Crystal; Case; Functional; Remark; Mo 3d5/2 binding energy shift with respect to Mo bound to 2 O and 2 Cl atoms in gaseous MoO2Cl2 [eV]
fluorinated (110) surface of rutile SnO2 with 4.7 terminal and 4.7 bridging F atoms per nm²; "Mo atom (in Cl2MoO2; bonded to 2 O and 2 Cl, and to 2 F of the surface) of reacted MoO2Cl2 (turned into Cl2FMoO2 (with F from the slab, on F and Sn)), coverage 0.78 per nm²"; HSE06 ΔSCF on r2SCAN+rVV10 geometries; "not checked against measurements; other products may be lower; less sure for a transition metal in a compound"; -0.06